DFT results

* orthorhombic Hf2TiN3 (space group #71), ε_biax = +1.6% in the (001) plane, all other strains zero: PET-OMat-S (machine-learned potential) strain energy Es 10.25 meV atom⁻¹, mean biaxial stress (tension positive) 8.889 GPa
* hexagonal silica (space group #180), +1% uniaxial deformation along [0001]: r2SCAN strain energy Es 0.435 meV atom⁻¹, uniaxial stress (+ tensile, − compressive) 1.080 GPa